First-principles data

| Crystal | Space group | Case | Theory | Remark | Result |
|---|---|---|---|---|---|
| YPd5Sn | P4/mmm, tetragonal | - | GGA-PBEsol | - | elastic constant C33 190.3 GPa; elastic constant C44 69.07 GPa; Poisson's ratio (Hill average) 0.339 |
| Sc3AlAs4S16 | I-4, tetragonal | - | GGA-PBEsol | - | formation energy -0.57 eV/atom |
| SrNi2V2O8 | R-3, rhombohedral | neutral Vac_Ni center, supercell of 52 atoms | PBEsol+DMFT | - | largest lasting moment of a d shell in the paramagnet 1.791 μB; largest instantaneous moment of a d shell 1.858 μB |
| (10-11)-oriented Co2PdNi2 surface | R-3m, rhombohedral | thickness t = 6.6 Å | r2SCAN+rVV10 | doubtful: it includes the strain energy of another functional's geometry | surface energy 2.50 J/m2 |
| Ni2Al9 | P21/c | - | r2SCAN+rVV10 | - | density of states within about 0.4 eV of the Fermi level 0.312 states/eV per atom |
| Rh2Pt | I4/mmm | (100) surface, 6.8 Å film | r²SCAN | - | mean distance to the nearest neighbour 2.588 Å; distance between the film's outermost nuclei 5.213 Å; shortest distance between two atoms 2.570 Å |
| IrSnS4 | C2/m, monoclinic | free-standing 2D crystal, 1L | rVV10 | - | density of states within about 0.2 eV of the Fermi level 0.937 states/eV per atom |
| MgCdZnSe3 | P63mc | (10-10) surface, 3.6 Å film | HSE | - | ionization energy 6.23 eV |
| Ti2CoAl2 | I4mm | - | r2SCAN+rVV10 | - | density of states within about 0.4 eV of the Fermi level 0.743 states/eV per atom |
| beta-GaSe | - | vanadium replacing Ga, 1 in every 16 substituted | DFT-LDA | doubtful: it includes the strain energy of another functional's geometry | substitution energy 1.81 eV |
| ordered HfTa0.5Nb1.5N3 | P3m1, trigonal | - | r²SCAN | - | lattice constant a 3.018 Å; lattice constant c 16.64 Å |
| Zr2Ta2WC5 | Cm, monoclinic | neutral V_Zr center (site 1 of 2), supercell of 30 atoms | GGA-PBEsol | - | density of states within about 0.4 eV of the Fermi level 0.260 states/eV per atom |